Cs2Cr2UO9(NO3)2 (space group P-1); DFT (r2SCAN); electrons per atom (filled shells, Cs 5p): 6.0; band centre from the valence band top (filled shells, Cs 5p): -5.34 eV; electrons per atom (filled shells, Cr 3d): 3.9; band centre from the valence band top (filled shells, Cr 3d): -3.51 eV; electrons per atom (filled shells, U 6d): 1.7; band centre from the valence band top (filled shells, U 6d): -3.08 eV
monoclinic LaPd3Au9 (space group C2/m); DFT (r2SCAN); electrons per atom (filled shells, Au 5d): 9.7; band centre from the Fermi level (filled shells, Au 5d): -4.19 eV